Simulation summary

Formula; Space group; Functional; Magnetic moment per atom [μB per atom]
CuMgAs; Pnma, #62; HSE; 0.00
KYS2; R-3m; HSE; 0.00
beta-silver orthovanadate; -; r2SCAN+rVV10; 0.00
divanadium hydride; C222, #21; r²SCAN; 0.00